Q: What does DFT (r2SCAN) give for an O atom (bonded to 3 In; 3.33 Å from the defect) at interstitial H (charge +1; as a hydroxyl; nearest metals Ga at 2.3 Å, Ga at 2.3 Å, Zn at 2.5 Å, In at 2.9 Å and In at 3.0 Å) in amorphous InGaZnO4 of low density (5.53 g/cm³) (remark: such values missed their lab check; a learned potential made the glass; includes a lasting rearrangement of the glass)?
A: The C_Q (e²qQ/h) of ¹⁷O is 4.30 MHz and the electric field gradient asymmetry parameter is 0.39.